Calculated properties

La2Cu2O2TeS (P4mm) was studied in r2SCAN shifted to the HSE06 gap, where its long-wavelength index of refraction equals 2.63, its high-frequency dielectric constant equals 6.90, its refractive index n (λ = 589 nm) equals 2.84, its birefringence in the long-wavelength limit equals 0.081, its optical anisotropy Δn (589 nm) equals 0.140 and its lowest photon energy with direct absorption coefficient α$_{dir}$ ≥ 1 μm⁻¹ equals 2.44 eV.